Within r2SCAN molecular dynamics, one impact of a neutral 6.8 eV Xe atom on pristine platinum (111) surface (incident at 30° from the normal, on a line that passes 0.53 Å from Pt at the top and 0.58 Å from Pt 2.3 Å below the top, slab at 0 K, depths below the host's highest atom, negative above it) (remark: one trajectory, not a mean) is found to have a kinetic energy carried by the projectile 1.3 fs into the trajectory of 6.86 eV, a kinetic energy carried by the projectile 24 fs into the trajectory of 6.90 eV, a kinetic energy carried by the projectile 44.4 fs into the trajectory of 6.88 eV, a kinetic energy carried by the projectile 65 fs into the trajectory of 6.55 eV, a kinetic energy carried by the projectile 86.6 fs into the trajectory of 5.11 eV and a kinetic energy carried by the projectile 107.6 fs into the trajectory of 1.05 eV. One impact of a neutral 25 eV F atom on pristine tungsten (110) surface (incident along the normal, on a line that passes 0.87 Å from W at the top and 0.84 Å from W 2.1 Å below the top, slab at 0 K, depths below the host's highest atom, negative above it) was studied in r2SCAN molecular dynamics (remark: one trajectory, not a mean), where its kinetic energy carried by the projectile 21.4 fs into the trajectory equals 19.68 eV, its kinetic energy carried by the projectile 26.1 fs into the trajectory equals 16.49 eV, its kinetic energy carried by the projectile 34.9 fs into the trajectory equals 22.43 eV, its kinetic energy carried by the projectile 39.1 fs into the trajectory equals 21.71 eV, its kinetic energy carried by the projectile 43.3 fs into the trajectory equals 21.07 eV and its kinetic energy carried by the projectile 52.1 fs into the trajectory equals 19.62 eV. One impact of a neutral 50 eV Ar atom on dimerized Si(100) (2×1) with a single Br chemisorbed on every dimer atom (incident at 75° from the normal, on a line that passes 1.68 Å from Br 2.1 Å above the top and 0.29 Å from Br 2.1 Å above the top, slab at 0 K, depths below the host's highest atom, negative above it) was studied in r2SCAN molecular dynamics (remark: one trajectory, not a mean), where its kinetic energy carried by the projectile 25.9 fs into the trajectory equals 49.22 eV, its kinetic energy carried by the projectile 30.2 fs into the trajectory equals 48.11 eV, its kinetic energy carried by the projectile 55.7 fs into the trajectory equals 48.17 eV, its kinetic energy carried by the projectile 81.5 fs into the trajectory equals 44.87 eV, its kinetic energy carried by the projectile 84.2 fs into the trajectory equals 44.03 eV and its kinetic energy carried by the projectile 99.1 fs into the trajectory equals 47.23 eV.